[r2SCAN] CFK₃O₃ (space group R3̄c, no. 167): effective mass of holes in the a–b plane = 7.4 m_0, effective mass of holes in the c direction = 18 m_0
[r2SCAN+U] AuO₆V₂ (space group Ibam, no. 72): effective mass of holes in the c direction = 2.5 m_0, m*_h,b = 9.6 m_0, a-axis hole mass m_h,a = 27 m_0
[r2SCAN+rVV10] C₈H₁₃NO₇ (space group P1̄, no. 2): a-axis hole mass m_h,a = 2.9 m_0
[r2SCAN+rVV10] AgAl₃As₂Te₂ (space group P4̄m2, no. 115): effective mass of holes in the a–b plane = 0.48 m_0
[r2SCAN+U+rVV10] Br₄CsMnRb (space group P2₁/m, no. 11): m*_h,b = 0.47 m_0, a-axis hole mass m_h,a = 14 m_0
[r2SCAN+rVV10] Cl₂IrP (space group P3m1, no. 156): effective mass of holes in the a–b plane = 2.5 m_0, effective mass of holes in the c direction = 6.4 m_0
[r2SCAN] B₂C₂Mg (space group Pnnm, no. 58): effective mass of holes in the c direction = 0.66 m_0, a-axis hole mass m_h,a = 0.69 m_0, m*_h,b = 2.3 m_0
[r2SCAN+rVV10] Br₁₂Ca₇Se (space group R3̄, no. 148): effective mass of holes in the a–b plane = 3.0 m_0, effective mass of holes in the c direction = 4.0 m_0
[r2SCAN] Sr2YTaO6 (space group C2/m): m* of holes at 13° from the c-axis = 2.2 m_0, m*_h,b = 3.5 m_0, m_h* (13° from a*) = 5.0 m_0
[r2SCAN+rVV10] InNpCl5 (space group C2/c): hole effective mass at 10° from the c* axis = 2.5 m_0, m*_h,b = 2.8 m_0, effective mass of holes at 10° to the a-axis = 8.7 m_0
[r2SCAN+rVV10] CoRb₂Se₂ (space group Ibam, no. 72): effective mass of holes in the c direction = 1.2 m_0
[r2SCAN+rVV10] SrZnAsI (space group R-3m): effective mass of holes in the a–b plane = 0.54 m_0, effective mass of holes in the c direction = 50 m_0
[r2SCAN+rVV10] C4H7AsO2S2 (space group Fdd2): a-axis hole mass m_h,a = 1.4 m_0, effective mass of holes in the c direction = 5.3 m_0, m*_h,b = 26 m_0
[r2SCAN] PdP2O7 (space group P21/c): effective hole mass m_h parallel to [101] = 1.8 m_0, m*_h,b = 3.4 m_0, hole effective mass at 16° from [101̄] = 4.1 m_0
[r2SCAN] SrCa3Sn4O12 (space group Pm): hole effective mass at 7° from [101̄] = 2.6 m_0, m*_h,b = 3.7 m_0, hole effective mass at 6° from [101] = 5.2 m_0
[r2SCAN+rVV10] C7H9AuCl2N (space group C2/m): m*_h,b = 0.61 m_0, m_h* (15° from a*) = 10 m_0, m* of holes at 15° from the c-axis = 19 m_0
[r2SCAN+rVV10] AgGa(IO3)4 (space group P-1): m* of holes at 6° from the c-axis = 3.4 m_0, effective mass of holes at 11° to the a-axis = 32 m_0
[r2SCAN+rVV10] Br₃KLi₂ (space group Immm, no. 71): m*_h,b = 0.71 m_0, effective mass of holes in the c direction = 1.3 m_0, a-axis hole mass m_h,a = 2.8 m_0
[r2SCAN+rVV10] Ca₃CdCl₈ (space group R3̄m, no. 166): effective mass of holes in the a–b plane = 4.9 m_0, effective mass of holes in the c direction = 1.4 m_0
[r2SCAN] Ag₂NdS₃Tl (space group Pnma, no. 62): m*_h,b = 0.70 m_0, a-axis hole mass m_h,a = 1.5 m_0, effective mass of holes in the c direction = 2.4 m_0
[r2SCAN+U+rVV10] Cl₁₂CuMn₅ (space group C2/m, no. 12): m*_h,b = 5.3 m_0, a-axis hole mass m_h,a = 5.8 m_0, m_h* (⊥ ab plane) = 10 m_0
[r2SCAN] GaLiO₄Si (space group Pna2₁, no. 33): effective mass of holes in the c direction = 13 m_0, m*_h,b = 14 m_0, a-axis hole mass m_h,a = 18 m_0
[r2SCAN+rVV10] C₁₅H₁₀F₃N₅O₂ (space group P1̄, no. 2): a-axis hole mass m_h,a = 2.1 m_0
[r2SCAN] AgCl₄CuLi (space group Imma, no. 74): a-axis hole mass m_h,a = 1.9 m_0, m*_h,b = 2.2 m_0
[r2SCAN+rVV10] AsInRb (space group C2/m, no. 12): effective mass of holes at 10° to the a-axis = 0.43 m_0, m*_h,b = 2.0 m_0, hole effective mass at 10° from the c* axis = 2.7 m_0
[r2SCAN+rVV10] CdCsLaTe₃ (space group Cmcm, no. 63): a-axis hole mass m_h,a = 0.30 m_0, m*_h,b = 1.9 m_0, effective mass of holes in the c direction = 3.1 m_0
[r2SCAN+rVV10] C₁₂H₁₆NiS₈ (space group P1, no. 1): hole effective mass at 15° from the c* axis = 0.22 m_0, effective mass of holes at 14° to the a-axis = 1.6 m_0, m_h* (19° from b) = 4.5 m_0
[r2SCAN+rVV10] InP₂RbSe₇ (space group C2, no. 5): hole effective mass at 4° from [101] = 0.50 m_0, m*_h,b = 0.53 m_0, hole effective mass at 22° from [101̄] = 9.4 m_0
[r2SCAN+rVV10] BaS₄Sb₂ (space group Cmcm, no. 63): a-axis hole mass m_h,a = 0.47 m_0, effective mass of holes in the c direction = 0.58 m_0, m*_h,b = 0.73 m_0
[r2SCAN+U] BaFe₂Nb₂O₉ (space group Fmm2, no. 42): a-axis hole mass m_h,a = 1.9 m_0, effective mass of holes in the c direction = 2.0 m_0
[r2SCAN+U] Sr3CoRuO6 (space group C2/c): m*_h,b = 9.1 m_0, m_h* (2° from a*) = 10 m_0
[r2SCAN] ordered K₀.₅Li₁.₅NpS₃ (space group C2/m, no. 12): m*_h,b = 0.84 m_0, a-axis hole mass m_h,a = 4.5 m_0